Q: What does harmonic transition-state theory on RPBE//rev-vdW-DF2 give for CH3CHCH2(ads) → CH2CHCH2(ads) + H(ads) on Si-terminated RhSi(011) (MnP type, axes b < a < c)?
A: The lg(k_fwd/s⁻¹) at 200 °C is 7.0, the lg(k_fwd/s⁻¹) at 300 °C is 8.2, the lg(k_fwd/s⁻¹) at 400 °C is 9.0, the log10(k_rev/s⁻¹) at 300 °C, per site at unit coverages is 7.6 and the log10 γ at 300 °C, γ = reaction probability per gas-surface collision is -7.9.

Task: estimate the r2SCAN+rVV10 result for OH on Se's site in free-standing monolayer PdSe2 (pentagonal) (remark: not checked against measurements).
Answer: formation energy when neutral (from O2 gas, H2 gas and solid Se) -0.48 eV

Q: What does r2SCAN give for the V_Pt defect in AlPt [P2_13] (remark: this method missed its lab check on diffusion in compounds)?
A: The effective energy of formation of the defect at 300 °C, stoichiometric crystal is 1.56 eV.

Q: What does r2SCAN+rVV10 give for 1L-MoS2 on polar 1L-Ga2S3 (α-In2Se3 type) (commensurate 2×2/√3×√3 heterobilayer, twist angle 30°, strain applied to the polar layer, whose dipole points away from MoS2 on its 6-fold coordinated face) (remark: not checked against measurements)?
A: The valence band maximum relative to the vacuum above (at Γ in the supercell's folded zone) is -6.140 eV, the layer-projected weight of the valence band maximum (VBM) on layer 1 from the bottom is 6 %, the layer-projected weight of the valence band maximum (VBM) on layer 2 from the bottom is 94 %, the lowest conduction band energy (at Γ of the folded supercell zone) minus the top vacuum energy is -5.190 eV, the layer 1 character of the conduction-band minimum (bottom layer = 1) is 97 % and the layer 2 character of the conduction-band minimum (bottom layer = 1) is 3 %.

Q: What does r2SCAN+rVV10//rev-vdW-DF2 give for CoCl on Co/Si-terminated CoSi(100) in the presence of preadsorbed silicon (15.4 × 10¹⁴ atoms/cm²) (surface cell area 1.17 nm²) (remark: the same calculation in rev-vdW-DF2 missed its lab check on clean surfaces; the energy of spin polarization is rev-vdW-DF2's; the slab's lower magnetic state isn't used)?
A: The adsorption energy relative to that on the clean surface (positive = destabilized) is -0.57 eV.

Q: What does r2SCAN+rVV10 give for the removal of one surface atom as H2O(g) on initially clean anatase TiO2(101) after adsorption of 2.6 HF/nm² (1.16 nm² surface cell) (remark: not checked against measurements; an upper bound)?
A: The energy required for removal at the least strongly held site found, any ligands being taken from the surface is 1.34 eV.

Q: What does r2SCAN give for hcp Ru (remark: not checked against measurements)?
A: The A_FS (sum of spin-up and spin-down) is 66.4 Å⁻², the average Fermi velocity is 7.60 ×10⁵ m/s and the electronic density of states at the Fermi energy, N(E_F) is 0.770 states/(eV atom).

Q: What does RPBE-D3//r2SCAN+rVV10 give for AlMe3 adsorbed on bare InAs(110) (coverage 0.64 per nm², intact) (remark: the same calculation in r2SCAN+rVV10 missed its lab check)?
A: The ΔE_ads relative to ½ Al2(CH3)6(g) is -0.56 eV.

Task: estimate the r2SCAN+rVV10 result for the reaction BCl3 → BCl2* + Cl* (dissociative adsorption) on bare Ir(111) (1.02 nm² cell).
Answer: Bader partial charge of the reacting iridium atom at the transition state 0.12 e, Bader partial charge of the reacting boron atom at the transition state 1.43 e and Bader partial charge of the reacting chlorine atom at the transition state -0.43 e

Q: What does HSE06 on r2SCAN geometries give for a Zn atom (bonded to 4 O; to 5 O without the defect; 3.01 Å from the defect) at interstitial H (charge -1; as a hydroxyl; nearest metals Zn at 2.5 Å, Zn at 2.6 Å, In at 2.7 Å, In at 2.9 Å and Zn at 2.9 Å) in a-In–Ga–Zn–O with cation ratio In:Ga:Zn = 2:1:3 (remark: such values missed their lab check; a learned potential made the glass; it may ionize in a larger cell; metals trap two of the electrons, and in HSE06 such forms are almost never as stable as charge +1)?
A: The ⁶⁷Zn NMR quadrupolar coupling parameter C_Q is -25.8 MHz.

Task: estimate the PBE0-D3(BJ)//ωB97X-D3(BJ) result for gaseous TiCl3⁻ (triplet, anion of: titanium trichloride) (remark: the singlet is spin-contaminated, so the true gap is probably about twice this).
Answer: singlet–triplet electronic energy gap (E_S − E_T) 0.29 eV

Q: What does r2SCAN give for a Zn atom (neighbours O at 1.94, 1.94 and 1.96 Å; H at 1.74 Å; nearest metal Zn at 3.14 Å; 1.74 Å from the defect) at an O vacancy holding one H (charge +1; as H on metal; the missing O was bonded to 1 In, 2 Ga and 1 Zn; nearest metals Zn at 1.9 Å, In at 2.0 Å, Ga at 2.4 Å, Ga at 2.9 Å and Ga at 3.2 Å) in a-In–Ga–Zn–O with cation ratio In:Ga:Zn = 1:2:1 (remark: not checked against measurements; a learned potential made the glass; includes a lasting rearrangement of the glass; without the cell's charged background, about 0.2 eV higher per unit of positive charge; with the core hole its sign may differ)?
A: The initial-state zinc 1s core-electron binding energy minus its mean value in the film without defects is 0.04 eV and the initial-state ΔBE(Zn 1s) vs. the same atom without the defect is 0.47 eV.

Task: estimate the PBEsol result for Ru_5/θ-TaN(0001) with 1 ML NH occupying the next N sites (energetically best mounded or standing shape) (remark: an idealized termination).
Answer: shortest Ru-Ru distance in the cluster 2.17 angstrom, shortest bond length to surface N 2.04 angstrom, total Bader charge of the cluster 0.81 e, cluster net spin magnetic moment from Hirshfeld analysis 1.8 μ_B and binding energy of the cluster to the surface, relative to the free cluster in the same frozen geometry (positive if bound) 6.62 eV

Task: estimate the CCSD(T)//ωB97X-D3(BJ) result for the reaction HNO3(g) → NO2(g) + OH(g) (parent molecule: nitric acid) (remark: not checked against measurements).
Answer: ΔE_diss(0 K) 2.03 eV

Q: What does PBE0-D3(BJ)/SMD//B3LYP-D4 give for the transformation of Si(OH)2(CH3)(OSiH3) plus HF into CH4 plus SiF(OH)2(OSiH3) under aqueous conditions (non-ionized species at 1 mol·L⁻¹ in pure water, solvent not modeled explicitly) (remark: checked against only a few measurements; the continuum hydrates HF too weakly)?
A: The Δ_rG(25 °C) is -125.2 kJ/mol.

Q: What does r2SCAN-D4//ωB97X-D3(BJ) give for the dissociative attachment process e + SCl3 → Cl⁻ + SCl2 in the gas phase (remark: not checked against measurements)?
A: The thermochemical threshold at 0 K is -2.40 eV.

Task: estimate the r2SCAN+rVV10 result for the reaction SiHCl3(g) → SiHCl2* + Cl* (dissociative adsorption) at two neighbouring top atoms (bare Si and bare Si) on hydrogen-passivated silicon (111) surface outside the reaction site (1.15 nm² surface cell).
Answer: ZPE(TS) − ZPE(adsorbed state) -0.02 eV, ZPE correction to the apparent activation barrier, measured from the separated reactants -0.01 eV, ZPE correction to the adsorption energy of the unreacted adsorbed state 0.01 eV and zero-point energy correction to the reaction energy from the separated reactants to the product 0.03 eV

Q: What does HSE06 on r2SCAN geometries give for C-site B impurity at the 30-degree Shockley partial dislocation in C [Fd-3m] (Burgers vector 1/6⟨112⟩, line along ⟨110⟩, glide plane (111), core structure: glide set, with its core atoms paired along the line, one defect per 10.1 Å of line) (remark: not checked against measurements)?
A: The lowest-formation-energy charge state in the dislocation core, E_F at midgap is -1 e, the thermodynamically stable defect charge state in bulk, midgap Fermi level is -1 e and the (0/-1) transition level above the bulk valence band maximum for the defect at the dislocation core is 0.67 eV.

Task: estimate the rev-vdW-DF2//r2SCAN+rVV10 result for SiMe3(NHSiMe3) adsorbed on amorphous SiO2 with 4.1 OH per nm² (undissociated, 0.69 molecules/nm²) (remark: the same calculation in r2SCAN+rVV10 missed its lab check; one small patch, and a learned potential made the glass; the surface is metastable, as it has a lower form).
Answer: adsorption energy, defined as E(adsorbate/surface) − E(surface) − E(free adsorbate) -0.97 eV

Q: What does RPBE//rev-vdW-DF2 give for an atomic Mo adlayer on Si-terminated hexagonal MoSi2(10-11) (surface cell area 1.07 nm²) (remark: not checked against measurements; the surface itself rearranges; lies above a mixture of thinner and denser layers in rev-vdW-DF2; may be far too high, as forms that rebuild the surface were set aside)?
A: The mean formation energy per adsorbate under Mo-rich conditions (μ_Mo of the bulk solid) at 7.5 nm⁻² is 0.72 eV and the mean formation energy per adsorbate under Mo-rich conditions (μ_Mo of the bulk solid) at 9.4 nm⁻² is 0.65 eV.

Q: What does ωB97M-V//ωB97X-D3(BJ) give for the metathesis reaction WOF4 + AlH3 → WH(O)F3 + AlH2F in the gas phase?
A: The Eckart transmission coefficient for the highest-energy transition state at 100 °C is 1, the Eckart transmission coefficient for the highest-energy transition state at 200 °C is 1, the Eckart transmission coefficient for the highest-energy transition state at 300 °C is 1 and the Eckart transmission coefficient for the highest-energy transition state at 400 °C is 1.

Q: What does r2SCAN+rVV10 give for Zn-Ti co-doped wurtzite Al0.67Sc0.33N with 4.17% Zn and 4.17% Ti on the cation sites (zero stress, single Al28Sc16Ti2Zn2N48 SQS, monodomain state) (remark: not checked against measurements)?
A: The piezoelectric coefficient e33 is 2.69 C/m2, the piezoelectric coefficient e31 is -0.71 C/m2, the piezoelectric coefficient e15 is -0.23 C/m2 and the effective piezoelectric stress coefficient e31,f of a clamped film is -2.59 C/m2.

Q: What does LC-ωPBE-D3(BJ)/SMD//B3LYP-D4 give for In–P bond oxidation in In(OH)2(H2O)-PH2 (InP cluster model) by aqueous H2O2 (3 extra explicit H2O, [etchant] = 1 M, multistep oxidation pathway) (remark: this method missed its lab check; the change with temperature is unreliable; the metal has fewer neighbors than in many solids, so may react far more easily than its film; the metal may hold too few waters; ωB97M-V's barriers on metals are below measured ones)?
A: The log10 of the pseudo-first-order Eyring rate constant per bond in s⁻¹ at 80 °C and 1 mol/L etchant is -8.3.

Task: estimate the harmonic transition-state theory on RPBE//rev-vdW-DF2 result for SiBr* → Br* + Si* on the Si-terminated C54-TiSi2(111) surface.
Answer: lg(k_fwd/s⁻¹) at 200 °C 9.4, lg(k_fwd/s⁻¹) at 300 °C 10.0 and lg(k_fwd/s⁻¹) at 400 °C 10.4

Q: What does rev-vdW-DF2 give for an ordered monolayer of the carboxylic acid C13H10O2 (R-COOH → RCOO* + H*, R = biphenyl-4-yl, H* on a surface anion) on bare monoclinic HfO2(-111) substrate (2.29 × 10¹⁴ molecules/cm², 1 per cell) (remark: this kind of calculation missed its lab check; such changes were mostly too negative)?
A: The work function change upon coating (vacuum level shift, no band bending) is -1.56 eV.

Q: What does vdW-DF2 give for CF2 adsorbed on a bare NiSi(010) slab, Pnma convention with the shortest lattice constant along b (undissociated, 0.89 molecules/nm²) (remark: the thin slab distorts; the surface is metastable, as it has a lower form; at best metastable, as a reacted form is lower in r2SCAN+rVV10; a bond of the surface opens)?
A: The shortest bond length between an C atom of the adsorbate and an Si atom of the surface is 2.01 angstrom.

Task: estimate the r2SCAN result for tetragonal (P42/nmc) ZrO2 doped with Ca on 3.12% of the cation sites, with compensating vacancies on 1.56% and uncompensated vacancies on 1.56% of the O sites (σ = 0, single SQS configuration, Zr31CaO62) (remark: the same calculation in r2SCAN+rVV10 missed its lab check).
Answer: total energy relative to the ferroelectric orthorhombic phase (Pca21) 15.5 meV per formula unit

Task: estimate the r2SCAN+rVV10 result for the monoclinic polymorph of HfO2 (P21/c) with 12.5% overall cation-site Ce occupancy built up by filling adjacent cation layers in turn parallel to the bc plane of the polar phase (Hf28Ce4O64 periodic cell, no epitaxial constraint, relaxed lattice).
Answer: calculated density 9.707 g/cc and effective polar optical phonon frequency 330 1/cm

Task: estimate the HSE06+rVV10 on r2SCAN+rVV10 geometries result for one Ti atom on free-standing graphene with a four-atom hole (one C and its three neighbours) whose 6 rim atoms each carry one H (remark: not checked against measurements; leaving the opening costs more).
Answer: trans-sheet penetration energy barrier measured from the as-landed position 0.11 eV and penetration barrier through the sheet from the most stable site 0.21 eV

Q: What does PBE0-D3(BJ)/SMD//B3LYP-D4 with 12 explicit outer waters give for the aqueous half-reaction [MoO(H2O)5]²⁺ + H⁺ + e⁻ ⇌ [Mo(OH)(H2O)5]²⁺ (remark: the method's mean absolute error on like measurements is 0.19 V; a structure keeps a stray imaginary mode)?
A: The standard reduction potential on the SHE scale is 0.43 V.

Q: What does transition-state theory on RPBE//r2SCAN+rVV10 give for the reaction Cl* + H* → HCl(g) (recombinative desorption) at two neighbouring top atoms (C-Cl and C-H) on otherwise H-saturated 4H-SiC(000-1) (0.98 nm² surface cell) (remark: r2SCAN+rVV10 missed its lab check on barriers; its electronic state is in doubt; the products lie above the transition state; the saddle may be that of another motion)?
A: The base-10 logarithm of the barrier-crossing rate constant in s⁻¹ at 1100 °C is 4.7, the base-10 logarithm of the barrier-crossing rate constant in s⁻¹ at 1350 °C is 6.4 and the base-10 logarithm of the barrier-crossing rate constant in s⁻¹ at 1600 °C is 7.7.

Task: estimate the r2SCAN result for monoclinic (P21/c) HfO2 with Y on 12.5% of cation sites and F on 6.25% of anion sites (σ = 0, single SQS configuration, Hf28Y4O60F4).
Answer: tr(ε^S)/3 (static, relative) 16.9, smallest principal component of the clamped static dielectric tensor 14.5, intermediate principal clamped static permittivity ε^S 17.6 and maximum principal static dielectric constant, strain-clamped 18.5